First-principles data

| Compound | Symmetry | System | Functional | Remark | Result |
|---|---|---|---|---|---|
| TaPbS2 | P63/mmc | -2.4% biaxial strain in the (0001) plane | PBEsol | - | electronic DOS in a window of about ±0.2 eV centered on the Fermi energy 0.351 states/eV per atom |
| Y3InN4 | R-3m | +2.4% biaxial strain in the (0001) plane, other dimensions held | r2SCAN | - | calculated electronic band gap 1.4 eV |
| Ti2SiGe | C2/m | - | revTPSS | - | electronic DOS in a window of about ±0.2 eV centered on the Fermi energy 0.566 states/eV per atom; mean magnitude of the group velocity on the Fermi surface 3.883 10⁵ m/s |
| NbOS | Cmmm | - | PW91 | - | electronic DOS in a window of about ±0.2 eV centered on the Fermi energy 0.539 states/eV per atom |
| TaNbCo6 | P-6m2 | - | WC | doubtful: it includes the strain energy of another functional's geometry | E_form -0.2 eV atom⁻¹ |
| HgZnSeTe | R3m | - | PBE | - | min. optical phonon freq. at Γ (imag. as negative) 33.93 1/cm |
| Pt3Cu4Al5 | Cmm2 | - | PBEsol | - | mean atomic volume 14 Å³ per atom |
| ScAlN2 | P3m1 | on the lattice of InAlN2 | PBEsol | - | bulk modulus B 138 GPa |
| β-Sn3N4 | - | - | PBE | doubtful: it includes the strain energy of another functional's geometry | E_form 0.3 eV atom⁻¹ |
| VNbO4 | P21/c | - | vdW-DF | - | net spin moment 0.3 μB/atom |
| Ti2TaCo6Al3 | Pmm2 | +1% biaxial strain in the (001) plane | EAM (force field) | - | mean atomic volume 14 Å³ per atom |
| Cd3S2Se | P3m1 | - | B3LYP | - | calculated electronic band gap 1.8 eV |
| L12 TiPd3 | Pm-3m | - | RPBE | without LO-TO splitting | top zone-centre optical mode 199 1/cm |
| cubic BaZrO3 | Pm-3m | +2.25% uniaxial strain along [001] | PBEsol+SOC | - | m_e* 0.50 mₑ |
| LuAgV4O12 | P-1 | - | MACE-MPA-0 (machine-learned potential) | without LO-TO splitting | top zone-centre optical mode 953 1/cm |
| CsRbOs4O12 | I-4m2 | -3% biaxial strain in the (001) plane | PBEsol | doubtful: the cells may differ in a second way, such as a distortion that only some of them made, so their differences needn't come from the stated change | strain energy E_s 18.06 meV per atom |